Computed values

DFT-r2SCAN gives Y3Mg3Ir2Pd in P-62m, hexagonal a principal component of the electric field gradient at the yttrium site of 4.76 ×10²¹ V/m², a η of the EFG at Y of 0.42, a principal component of the electric field gradient at the magnesium site of -0.71 ×10²¹ V/m², a η of the EFG at Mg of 0.22, a size of the Mg NMR quadrupolar coupling CQ of 3.41 MHz and a maximum magnesium nuclear quadrupole resonance (NQR) frequency of 1.01 MHz. DFT-HSE06 gives PmScS3 in Pnma, orthorhombic (remark: 4f levels left out) a calculated minimum vertical gap between the valence and conduction bands of 2.91 eV. r2SCAN+rVV10 shifted to the HSE06 gap gives C17H14AgClN2O5 in P21/m a RI at 589 nm (vibration direction 50° from a) of 1.58, a RI at 589 nm (along b) of 1.75 and a refractive index (589 nm, 38° from c) of 2.54. DFT-HSE06 gives Ba2TbTaO6 in Fm-3m, cubic (remark: 4f levels left out) a calculated minimum vertical gap between the valence and conduction bands of 4.96 eV, a calculated Eg^SOC of 4.85 eV and a calculated smallest direct gap including spin–orbit coupling (SOC) of 4.85 eV. DFT-r2SCAN gives Pd5Ag2Sn in I4/mmm, tetragonal an elastic shear modulus of 48.7 GPa, an elastic modulus (E) of 132 GPa, a Poisson's coefficient ν of 0.35, a ρ_calc of 11.2 g/cm3, a K of 150 GPa and a universal anisotropy of 1.6. DFT-r2SCAN gives Ca2Ir12Si7 in P-6, hexagonal a colour parameter L* of 77, a CIE a* of -1, a CIE 1976 b* coordinate of 2 and a metric chroma C*ab of 2. DFT-r2SCAN predicts that LaP6N12H4 in Aem2, orthorhombic has an avg. Bader charge (La) of 1.71 e, an avg. Bader charge (P) of 3.65 e, an avg. Bader charge (N) of -2.12 e and an avg. Bader charge (H) of 0.46 e. r2SCAN+U predicts that CaAcCr2O8 in I-4m2, tetragonal has a net spin moment of 0.0 μ_B/atom. DFT-r2SCAN gives TiNiPd2Pt2 in Pmc21 a Ti 3d contribution to N(EF) in states per eV per Ti atom of 0.38, a Ni 3d contribution to N(EF) in states per eV per Ni atom of 0.88, a Pd 4d contribution to N(EF) in states per eV per Pd atom of 0.41 and a Pt 5d contribution to N(EF) in states per eV per Pt atom of 0.37. r2SCAN+rVV10 shifted to the HSE06 gap gives YSbSe3 in P21/m a calculated energy difference ΔE (absorption onset minus band gap) of 0.42 eV, a photon energy at which the direct absorption coefficient reaches 10 μm⁻¹ of 2.54 eV, a direct optical absorption coefficient α at λ = 589 nm of 3.6 per μm and an ideal PCE at 0.5 μm absorber thickness (direct transitions only) of 19.4 %. r2SCAN+U shifted to the HSE06 gap predicts that double perovskite Ca2CoReO6 has a RI at 589 nm (along b) of 1.59, a refractive index at 589 nm nearly normal to the ab plane of 1.68 and a RI at 589 nm (vibration direction 7° from a) of 2.16. r2SCAN+rVV10 predicts that Y2Te2Se in Ibam has an E_form of -1.8 eV atom⁻¹.